First-principles data

DFT (r2SCAN) gives an O atom (bonded to 2 In, 1 Ga and 1 Zn; 2.66 Å from the defect) at interstitial H (charge -1; as H on metal; nearest metals Ga at 1.6 Å, In at 2.5 Å, In at 2.5 Å, Zn at 2.6 Å and Ga at 2.6 Å) in low-density a-InGaZnO₄ (ρ = 5.53 g/cm³) (remark: such values missed their lab check; a learned potential made the glass; usually not the lowest form at this charge) a ¹⁷O QCC (C_Q) of -1.82 MHz and an asymmetry parameter of the nuclear quadrupole interaction of 0.76.